pristine α-Al2O3(1-102), ordered monolayer of the sulfonic acid C4H10O3S (R-SO3H → RSO3* + H*, R = butyl, H* on a surface anion), areal density 4.11 nm⁻², 1-molecule supercell by optB88-vdW on rev-vdW-DF2 geometries (remark: not checked against measurements) → reaction energy per molecule (from the uncoated surface and the gas, negative if favourable) -3.94 eV
4H-SiC, (S_C–O_C) defect complex, 4H polytype, charge +2, on the C site with 4 Si at 1.89 Å, atom: S with 4 Si at 2.17 to 2.46 Å and 1 O at 2.75 Å, part of the defect by r2SCAN → Bader charge of S (ground state) -1.52 e
single Fe adatom on hydroxylated monoclinic HfO2(-111), with 2.3 terminal OH and 2.3 bridging OH per nm², no reaction with the surface by r²SCAN+rVV10 (remark: this method missed its lab check) → binding energy against the free atom (positive if bound) 2.09 eV
AlN, (Zn_Al–Ca_Al) defect complex, charge -1, spin 1/2, about Cs symmetry, nucleus: N with 2 Al at 1.85 to 1.86 Å, 1 Zn at 2.03 Å and 1 Ca at 2.19 Å, with the most spin by HSE06 → isotropic ¹⁴N hyperfine coupling a 23.7 MHz, axial ¹⁴N hyperfine coupling b (A∥ = a + 2b) 35.3 MHz, quadrupole coupling eQVzz/h of ¹⁴N 5.18 MHz, field-gradient asymmetry η 0.01, net spin on the atom (in its Voronoi cell) 0.746 electrons, net s spin on the atom (in its PAW sphere) 0.018 electrons
amorphous In-Ga oxide (In:Ga = 1:1), In atom (bonded to 5 O; 3.29 Å from the defect) at an O vacancy holding two H (charge +2; as one H on metal and a hydroxyl; the missing O was bonded to 3 Ga; nearest metals Ga at 1.9 Å, Ga at 2.0 Å, Ga at 2.4 Å, In at 3.3 Å and Ga at 3.3 Å) by LAK on r²SCAN geometries (remark: such values missed their lab check, which had only other elements; a learned potential made the glass) → quadrupole coupling C_Q of ¹¹⁵In 214 MHz
Ru (Fm-3m), under [110] uniaxial tensile stress by r2SCAN → strain energy (at 1% tensile strain) 2.0 meV/atom, strain energy (at 2.5% tensile strain) 12.3 meV/atom
F/GaN(10-10) with 12.2 F atoms nm⁻² adsorbed on the originally clean surface, reaction 1/2 F2(g) → F(surface), 0.99 nm^2 surface supercell by HSE06//r²SCAN+rVV10 (remark: not checked against measurements; a rebuilt layer, which a real surface needn't reach; this coverage is unstable against its neighbours, or a lower structure was missed) → mean reaction energy (from 8.1 per nm² up to this coverage) -2.59 eV
reaction (Cp)* → cyclo[CCHCHCHCH]* + H* on Ir(111) precovered with 3.9 N per nm², cell cross-section 1.03 nm^2 by rev-vdW-DF2 (remark: not checked against measurements) → reaction energy (each species adsorbed separately) 0.64 eV